Computed values

At the PBEsol level, diffusion of the Si vacancy along the coincidence interface of tetragonal MoSi2(110) with N-terminated TiN(111) (surface cell ratio 4:9, misorientation 0.1°, ε1 = 0.9% and ε2 = 0.6% in TiN) (remark: the same calculation in r2SCAN missed its lab check; an idealized interface) shows a point-defect segregation energy from bulk MoSi2 (negative if exothermic) of -0.88 eV. According to ωB97X-D3(BJ), gaseous MoH(CH3N(CH3)NH)Cp2 has an electric dipole moment of 1.73 D. According to BEEF-vdW on rev-vdW-DF2 geometries, an ordered monolayer of the thiol C6H6S (R-SH → RS* + H*, R = phenyl, H* on a surface anion) on unmodified GaN (10-10) surface (grafting density 2.43 molecules/nm², 2 per simulation cell) (remark: not checked against measurements) has a reaction energy per molecule relative to the uncoated surface and gas-phase molecules (negative = favorable) of -2.75 eV. At the DD-r²SCAN level, Fe_i in monoclinic hafnia (charge-state-specific ground-state geometry) (remark: the supercell may bias an open shell's anisotropy; not checked against measurements) shows a lowest principal value of the defect elastic dipole, q = +1, Fermi energy at the valence-band maximum (expansion positive) of 1.5 eV, a middle of the three eigenvalues of the elastic dipole P, charge state q = +1, Fermi level pinned at the VBM, P > 0 for expansion of 9.3 eV and a largest principal value of the elastic dipole tensor in charge state +1 with the Fermi level at the VBM (positive for lattice expansion) of 14.4 eV. According to r²SCAN+rVV10//rev-vdW-DF2, the dissociation of adsorbed N2H4 into adsorbed NH2NH and H on Ir(111) at an EtCp precoverage of 1.9 nm⁻² (A = 1.61 nm²) (remark: the same calculation in rev-vdW-DF2 missed its lab check on clean surfaces' barriers; any barrier to entering the layer is left out) has a transition-state energy relative to the gas-phase reactant of -0.74 eV. At the PBEsol ΔSCF on r²SCAN+rVV10 geometries level, a C atom (bonded to 3 H and C; 5.1 Å above the adsorbate-free surface's top heavy atom; one of 3 alike) of intact adsorbed Mo(NtBu)2(NMe2)2 on Ru(0001), with a quarter layer of O in hcp hollows (2×2) (coverage 0.57 per nm²) (remark: its lab check passed, but had no case like this; the hole is probably overscreened in this small cell; a charge-transfer final state, so the main line may lie higher) shows an E_B(C 1s) (E_F = 0, calibrated to one experimental line) of 285.30 eV. At the PBEsol on rescaled r²SCAN geometries level, a free-standing (111) nanofilm (thickness 0.68 nm) of intermetallic ScAl (#221) (7 atomic layers, symmetric Al termination) (remark: this method missed its lab check on elements' work functions) shows a WF of 4.71 eV. At the rev-vdW-DF2 level, atomic W adsorbed on Si-terminated tetragonal WSi2(112) precovered with 4.8 I per nm² (1.24 nm² cell) shows a shortest W–Si bond length between adsorbate and surface of 2.51 Å and a shortest W(adsorbate)–W(surface) bond length of 3.25 Å. At the r²SCAN+rVV10 level, a TiN(111)(N-terminated)/Hf0.5Zr0.5O2(001)/TiN(111)(N-terminated) supercell in short circuit, with Hf0.5Zr0.5O2 in the monoclinic P21/c phase (8 cation planes thick, ordered alloy, clamped to the polar phase's lattice, twofold axis a along the polar phase's long axis, rock-salt TiN strained to fit the film, abrupt single-domain model, at the wider of its two interfaces) (remark: not checked against measurements; an electrode reconstructed; the film reconstructed here) shows an areal number density of film O to electrode Ti contacts of 2.5 per nm², a shortest distance from a film oxygen atom to an electrode titanium atom of 1.77 Å, an interatomic distance averaged over O(film)···Ti(electrode) contacts of 1.86 Å, an areal number density of film Hf to electrode N contacts of 3.8 per nm², a shortest distance from a film hafnium atom to an electrode nitrogen atom of 2.14 Å and an interatomic distance averaged over Hf(film)···N(electrode) contacts of 2.27 Å. According to transition-state theory on HSE06-D3(BJ)//r²SCAN+rVV10, the reaction O-H* + (O)2InMe* → (O)3In* + CH4 (later ligand exchange; following O-H* + InMe3 → O-InMe2* + CH4 and then O-H* + O-InMe2* → (O)2InMe* + CH4; the grafted In is bonded to two O and one OH of the surface) on hydroxylated α-Al2O3(0001), with 15.3 bridging OH per nm² (1.37 nm² cell) (remark: r2SCAN+rVV10 missed its lab check on barriers) has a log₁₀ k from the initial state at 100 °C, with k in s⁻¹ of -14.8, a log₁₀ k from the initial state at 200 °C, with k in s⁻¹ of -9.0, a log₁₀ k from the initial state at 300 °C, with k in s⁻¹ of -5.3 and a log₁₀ k from the initial state at 400 °C, with k in s⁻¹ of -2.6. According to optB86b-vdW, double-layer WSi2N4 with no interlayer rotation and AbBcBbA BcCaCcB stacking order (with +4% biaxial strain applied, stacking notation starts at the bottom, capitals mark anions) (remark: not checked against measurements) has a VB edge position relative to E_vac on the upper side of -4.810 eV and a CBM energy referenced to the top-surface vacuum level of -3.835 eV. According to G0W0@r²SCAN + r²SCAN relaxation energies, Ti_Ta in B-tantala (remark: less sure for a partly filled d or f shell; the host's gap is unsure; not converged with the cell's size; not checked against measurements) has a (+/−) thermodynamic transition level above the valence band edge of 0.90 eV. At the ωB97M-V//ωB97X-D3(BJ) level, the gas-phase formation of ZnH2 and C2H6 from ZnH(C2H5) and H2 by protonolysis shows an Eckart tunneling correction factor for the highest transition state at 100 °C of 11, an Eckart tunneling correction factor for the highest transition state at 200 °C of 3.3, an Eckart tunneling correction factor for the highest transition state at 300 °C of 2.1 and an Eckart tunneling correction factor for the highest transition state at 400 °C of 1.7. According to LDA, polar orthorhombic ZrO2 (space group Pca2_1) with 6.25% of the cations replaced by Mg and 6.25% by W (zero external stress, random alloy modelled by one Zr28Mg2W2O64 SQS) (remark: not checked against measurements) has a one third of the trace of the optical dielectric tensor of 5.55. According to RPBE//r²SCAN+rVV10, the ligand transfer F* + BF2Cl → Cl* + BF3, which hands Cl to a top Si atom (originally bonded to 3 O and 1 F) on α-cristobalite SiO2(101) at a surface fluorine density of 4.9 nm⁻² (cell area 1.63 nm²) (remark: r2SCAN+rVV10 missed its lab check on barriers) has an E(TS) − E(adsorbed state) of 1.41 eV, a relative energy of the transition state, with the separated reactants as zero of 1.57 eV, a reverse reaction barrier with the products still adsorbed of 1.46 eV and a largest cumulative energy rise from any state to a later one on the reaction and desorption pathway of 1.57 eV. According to LAK with a full core hole on r²SCAN geometries, an O atom (of a hydroxyl; neighbours Ga at 1.93 Å (which has 5 O), In at 2.23 Å (6 O); H at 0.987 Å; 0.99 Å from the defect) at interstitial H (charge +1; as a hydroxyl; nearest metals Ga at 2.4 Å, In at 2.6 Å, Ga at 2.7 Å, Ga at 3.1 Å and Ga at 3.2 Å) in a-InGaZnO (In:Ga:Zn = 3:2:1) (1 eV smearing, energy calibration from the experimental ZnO peak position) (remark: not checked against measurements; a learned potential made the glass; includes a lasting rearrangement of the glass) has a maximum cross-section σ_max of the 1st of 3 O K-edge absorption peaks of 1.12 Mb, an O K-edge absorption cross section at the 2nd of 3 peaks of 1.24 Mb and an O K-edge absorption cross section at the 3rd of 3 peaks of 0.39 Mb. At the r²SCAN + T-matrix and Boltzmann transport level, Ir_Si in Si (silicon) (charge -1, defect conc. 1E20 cm-3, w/o free-carrier scattering) (remark: this method missed its lab check on dopants that give free carriers; rough, as its electronic state depends on the k-points) shows a mean phonon scattering rate at 1 THz due solely to defect-induced IFC changes of 5.8 ns⁻¹, a mean phonon scattering rate at 1.5 THz due solely to defect-induced IFC changes of 100 ns⁻¹, a mean phonon scattering rate at 2 THz due solely to defect-induced IFC changes of 720 ns⁻¹, a mean phonon scattering rate at 3 THz due solely to defect-induced IFC changes of 75 ns⁻¹, a mean phonon scattering rate at 4 THz due solely to defect-induced IFC changes of 90 ns⁻¹ and a mean phonon scattering rate at 6 THz due solely to defect-induced IFC changes of 85 ns⁻¹. At the LAK on r²SCAN geometries level, an O atom (bonded to 2 In and 2 Zn; 3.07 Å from the defect) at an O vacancy holding two H (charge +2; as one H on metal and a hydroxyl; the missing O was bonded to 3 In and 1 Zn; nearest metals Zn at 1.8 Å, In at 2.2 Å, In at 2.3 Å, In at 2.8 Å and In at 3.0 Å) in amorphous In-Zn oxide (In:Zn = 1:1) (remark: such values missed their lab check; a learned potential made the glass) shows a ¹⁷O NMR quadrupolar coupling parameter C_Q of -3.46 MHz. At the rev-vdW-DF2//r²SCAN+rVV10 level, the reaction Si2Cl6 → SiCl3* + SiCl3* (dissociative adsorption; SiCl3 = trichlorosilyl) on bare MgO(100) (1.41 nm² cell) (remark: not checked against measurements) shows an E_rxn (product vs. separated reactants) of -1.19 eV. According to RPBE//rev-vdW-DF2, CH2CCH(a) → CHCCH(a) + H(a) on RuAl(110)-Al/Ru has an activation barrier relative to the adsorbed reactant of 0.81 eV. According to r²SCAN+rVV10//rev-vdW-DF2, SiHCl3(ads) → SiCl3(ads) + H(ads) over Cp-precovered (1.9 per nm²) Ni/Si-terminated NiSi(111) (A = 1.54 nm²) (remark: the same calculation in rev-vdW-DF2 missed its lab check on clean surfaces' barriers; the saddle is mainly another motion than the bond's breaking; the clean surface's cell may differ in width) has a transition-state destabilisation relative to the clean surface, both energies referenced to the gas (positive = less stable) of -0.12 eV. At the ωB97X-D3(BJ) level, an intermediate of the gas-phase silylation Ir(EtCp)(CO)2 + SiH4 → Ir(SiH3)(CO)2 + EtCpH (singlet, whose only reacting bonds are the old Ir-C and the new Ir-Si; EtCpH: 1-ethylcyclopentadiene) shows an entropy change from the isolated reactants at 298 K and 1 bar of -143.0 J/(mol K), a r_Ir–H (extra reactant–reactant bond) of 1.62 Å, a Mayer bond order of the extra iridium–hydrogen bond connecting the two reactant fragments of 0.79 and a Hirshfeld fragment charge (first reactant) of 0.11 e. At the HISS level, interstitial H in amorphous In-Ti oxide (In:Ti = 5:1) (155-atom sample no. 1, Fermi level at the conduction band minimum, against ½H2) (remark: a learned potential made the glass; not checked against measurements; includes a lasting rearrangement of the glass) shows a formation energy E_f at the most favorable site for OH with two neighboring trapped electrons at charge -1 of -0.60 eV. According to LDA on r²SCAN+rVV10 geometries, a substrate-free SnO2 film (tetragonal rutile, P42/mnm) with (110) orientation and 4 layers of cations (2×1 supercell, 2 × (O adsorbed as peroxide) per 43 Å² cell on each surface) (remark: not checked against measurements) has a surface energy γ (mean of both faces, relative to the crystal and free O2 at 0 K) of 1.64 J/m², an energy relative to bulk rutile (P42/mnm) and isolated O2 at 0 K of 548.3 meV per cation, an adsorption energy per O atom as peroxide, relative to the bare film and O2 (negative if favorable) of 0.388 eV and an absolute value of the vacuum-level discontinuity across the film of 0.00 eV.